* solid C4HF10Sb (SMILES FC(F)(F)[C](F)(F)[SbH][C](F)(F)C(F)(F)F), molecular crystal, space group P21/c, 4 formula units per primitive cell, an ordered model of a disordered crystal: rev-vdW-DF2 average antimony–carbon bond length 2.271 Å, minimum intermolecular Sb–F distance 3.45 Å, minimum intermolecular Sb–H distance 3.57 Å, smallest intermolecular F–F separation 2.90 Å